First-principles data

According to r2SCAN + SOC, C$_{26}$H$_{16}$N$_{8}$O$_{2}$ in #2 has a spin splitting ΔE$_{VB}$ of 0.00 meV, a linear-in-k valence-band spin-splitting parameter of 0.00 eV Å, a spin-orbit-induced spin splitting in the conduction band of 0.00 meV and a linear spin-splitting coefficient of the conduction band of 0.00 eV Å.
According to r2SCAN + SOC, Ba$_{4}$ZrTi$_{3}$O$_{12}$ in #107 has a spin splitting ΔE$_{VB}$ of 0.00 meV and a spin-orbit-induced spin splitting in the conduction band of 0.00 meV.
According to r2SCAN + SOC, PdSnS4 in C2/m has a spin splitting ΔE$_{VB}$ of 0.00 meV, a linear-in-k valence-band spin-splitting parameter of 0.00 eV Å, a spin-orbit-induced spin splitting in the conduction band of 0.00 meV and a linear spin-splitting coefficient of the conduction band of 0.00 eV Å.
According to r2SCAN + SOC, C$_{10}$H$_{28}$Cl$_{2}$N$_{2}$O$_{2}$S$_{2}$ in #2 has a spin splitting ΔE$_{VB}$ of 0.00 meV, a linear-in-k valence-band spin-splitting parameter of 0.00 eV Å, a spin-orbit-induced spin splitting in the conduction band of 0.00 meV and a linear spin-splitting coefficient of the conduction band of 0.00 eV Å.
At the r2SCAN + SOC level, NaBeAs in #194 shows a spin splitting ΔE$_{VB}$ of 0.00 meV, a linear-in-k valence-band spin-splitting parameter of 0.00 eV Å, a spin-orbit-induced spin splitting in the conduction band of 0.00 meV and a linear spin-splitting coefficient of the conduction band of 0.00 eV Å.
At the r2SCAN + SOC level, Sr$_{2}$MgO$_{2}$Cl$_{2}$ in #139 shows a spin splitting ΔE$_{VB}$ of 0.00 meV, a linear-in-k valence-band spin-splitting parameter of 0.00 eV Å, a spin-orbit-induced spin splitting in the conduction band of 0.00 meV and a linear spin-splitting coefficient of the conduction band of 0.00 eV Å.
According to r2SCAN + SOC, Cs₂RbK₃Br₆ in C2/m has a spin splitting ΔE$_{VB}$ of 0.00 meV, a linear-in-k valence-band spin-splitting parameter of 0.00 eV Å, a spin-orbit-induced spin splitting in the conduction band of 0.00 meV and a linear spin-splitting coefficient of the conduction band of 0.00 eV Å.
According to r2SCAN + SOC, HfTiSi$_{2}$O$_{8}$ in #119 has a spin splitting ΔE$_{VB}$ of 0.00 meV and a spin-orbit-induced spin splitting in the conduction band of 0.00 meV.
According to r2SCAN + SOC, BaAlH$_{4}$I in #12 has a spin splitting ΔE$_{VB}$ of 0.00 meV, a linear-in-k valence-band spin-splitting parameter of 0.00 eV Å, a spin-orbit-induced spin splitting in the conduction band of 0.00 meV and a linear spin-splitting coefficient of the conduction band of 0.00 eV Å.
At the r2SCAN + SOC level, Ag$_{4}$Cl$_{3}$F in #59 shows a spin splitting ΔE$_{VB}$ of 0.00 meV, a linear-in-k valence-band spin-splitting parameter of 0.00 eV Å, a spin-orbit-induced spin splitting in the conduction band of 0.00 meV and a linear spin-splitting coefficient of the conduction band of 0.00 eV Å.
At the r2SCAN + SOC level, riotintoite (Al(SO$_{4}$)(OH)·3H$_{2}$O) shows a spin splitting ΔE$_{VB}$ of 0.00 meV, a linear-in-k valence-band spin-splitting parameter of 0.00 eV Å, a spin-orbit-induced spin splitting in the conduction band of 0.00 meV and a linear spin-splitting coefficient of the conduction band of 0.00 eV Å.
At the r2SCAN + SOC level, MgPSe$_{2}$S in #12 shows a spin splitting ΔE$_{VB}$ of 0.00 meV, a linear-in-k valence-band spin-splitting parameter of 0.00 eV Å, a spin-orbit-induced spin splitting in the conduction band of 0.00 meV and a linear spin-splitting coefficient of the conduction band of 0.00 eV Å.
According to r2SCAN + SOC, Sn2IF3 in Cmcm has a spin splitting ΔE$_{VB}$ of 0.00 meV, a linear-in-k valence-band spin-splitting parameter of 0.00 eV Å, a spin-orbit-induced spin splitting in the conduction band of 0.00 meV and a linear spin-splitting coefficient of the conduction band of 0.00 eV Å.
According to r2SCAN + SOC, Na$_{3}$NiH$_{5}$ in #63 has a spin splitting ΔE$_{VB}$ of 0.00 meV, a linear-in-k valence-band spin-splitting parameter of 0.00 eV Å, a spin-orbit-induced spin splitting in the conduction band of 0.00 meV and a linear spin-splitting coefficient of the conduction band of 0.00 eV Å.
According to r2SCAN + SOC, SbSiSe3 in R-3 has a spin splitting ΔE$_{VB}$ of 0.00 meV, a linear-in-k valence-band spin-splitting parameter of 0.00 eV Å, a spin-orbit-induced spin splitting in the conduction band of 0.00 meV and a linear spin-splitting coefficient of the conduction band of 0.00 eV Å.
According to r2SCAN + SOC, HfP$_{2}$O$_{7}$ in #58 has a spin splitting ΔE$_{VB}$ of 0.00 meV, a linear-in-k valence-band spin-splitting parameter of 0.00 eV Å, a spin-orbit-induced spin splitting in the conduction band of 0.00 meV and a linear spin-splitting coefficient of the conduction band of 0.00 eV Å.
According to r2SCAN + SOC, BaSiP$_{2}$ in #122 has a spin splitting ΔE$_{VB}$ of 0.00 meV, a linear-in-k valence-band spin-splitting parameter of 0.05 eV Å and a spin-orbit-induced spin splitting in the conduction band of 0.00 meV.
According to r2SCAN + SOC, AgB3O5 in Pna21 has a spin splitting ΔE$_{VB}$ of 0.00 meV and a spin-orbit-induced spin splitting in the conduction band of 0.00 meV.
According to r2SCAN + SOC, LiZnBO$_{3}$ in #2 has a spin splitting ΔE$_{VB}$ of 0.00 meV, a linear-in-k valence-band spin-splitting parameter of 0.00 eV Å, a spin-orbit-induced spin splitting in the conduction band of 0.00 meV and a linear spin-splitting coefficient of the conduction band of 0.00 eV Å.
According to r2SCAN + SOC, Li2Ti2O5 in C2/m has a spin splitting ΔE$_{VB}$ of 0.00 meV, a linear-in-k valence-band spin-splitting parameter of 0.00 eV Å, a spin-orbit-induced spin splitting in the conduction band of 0.00 meV and a linear spin-splitting coefficient of the conduction band of 0.00 eV Å.
At the r2SCAN + SOC level, NaAu(CN$_{3}$S$_{2}$)$_{2}$·3H$_{2}$O in #2 shows a spin splitting ΔE$_{VB}$ of 0.00 meV, a linear-in-k valence-band spin-splitting parameter of 0.00 eV Å, a spin-orbit-induced spin splitting in the conduction band of 0.00 meV and a linear spin-splitting coefficient of the conduction band of 0.00 eV Å.
At the r2SCAN + SOC level, C9H20N2O4 in P21 shows a spin splitting ΔE$_{VB}$ of 1 meV and a spin-orbit-induced spin splitting in the conduction band of 0.00 meV.
According to r2SCAN + SOC, CsAc(SeO$_{4}$)$_{2}$ in #147 has a spin splitting ΔE$_{VB}$ of 0.00 meV, a linear-in-k valence-band spin-splitting parameter of 0.00 eV Å, a spin-orbit-induced spin splitting in the conduction band of 0.00 meV and a linear spin-splitting coefficient of the conduction band of 0.00 eV Å.
According to r2SCAN + SOC, Na2Y3AgSe6 in C2/m has a spin splitting ΔE$_{VB}$ of 0.00 meV, a linear-in-k valence-band spin-splitting parameter of 0.00 eV Å, a spin-orbit-induced spin splitting in the conduction band of 0.00 meV and a linear spin-splitting coefficient of the conduction band of 0.00 eV Å.
At the r2SCAN + SOC level, KLiPbS$_{2}$ in #12 shows a spin splitting ΔE$_{VB}$ of 0.00 meV, a linear-in-k valence-band spin-splitting parameter of 0.00 eV Å, a spin-orbit-induced spin splitting in the conduction band of 0.00 meV and a linear spin-splitting coefficient of the conduction band of 0.00 eV Å.
At the r2SCAN + SOC level, Y$_{2}$MgSnO$_{6}$ in #146 shows a spin splitting ΔE$_{VB}$ of 0.00 meV and a spin-orbit-induced spin splitting in the conduction band of 0.00 meV.
According to r2SCAN + SOC, BiAlS3 in Ama2 has a spin splitting ΔE$_{VB}$ of 17 meV, a spin-orbit-induced spin splitting in the conduction band of 32 meV and a linear spin-splitting coefficient of the conduction band of 0.48 eV Å.
According to r2SCAN + SOC, K(NH$_{3}$)$_{2}$I in #15 has a spin splitting ΔE$_{VB}$ of 0.00 meV, a linear-in-k valence-band spin-splitting parameter of 0.00 eV Å, a spin-orbit-induced spin splitting in the conduction band of 0.00 meV and a linear spin-splitting coefficient of the conduction band of 0.00 eV Å.
According to r2SCAN + SOC, NbIrS$_{4}$ in #31 has a spin splitting ΔE$_{VB}$ of 0.00 meV, a spin-orbit-induced spin splitting in the conduction band of 0.00 meV and a linear spin-splitting coefficient of the conduction band of 0.06 eV Å.
According to r2SCAN + SOC, LiSrSbS3 in P21/c has a spin splitting ΔE$_{VB}$ of 0.00 meV, a linear-in-k valence-band spin-splitting parameter of 0.00 eV Å, a spin-orbit-induced spin splitting in the conduction band of 0.00 meV and a linear spin-splitting coefficient of the conduction band of 0.00 eV Å.
At the r2SCAN + SOC level, CsRuInH$_{6}$ in #149 shows a spin splitting ΔE$_{VB}$ of 180 meV and a spin-orbit-induced spin splitting in the conduction band of 37 meV.
At the r2SCAN + SOC level, Rb$_{4}$HBr$_{2}$Cl in #10 shows a spin splitting ΔE$_{VB}$ of 0.00 meV, a linear-in-k valence-band spin-splitting parameter of 0.00 eV Å, a spin-orbit-induced spin splitting in the conduction band of 0.00 meV and a linear spin-splitting coefficient of the conduction band of 0.00 eV Å.